DFT (r2SCAN) run on Ta4FeP (No. 124) finished: ΔE_f = -0.4 eV atom⁻¹
r²SCAN+rVV10 run on Rb7Na3Er4GeF24 (No. 146) finished: ΔE_f = -3.6 eV atom⁻¹
DFT (r2SCAN) run on yttrium(II) oxide (No. 129) finished: cell volume per atom = 14 A^3/atom
r²SCAN+U run on SrPbCu4O4 (P2/c) finished: calculated band-gap energy = 1.9 eV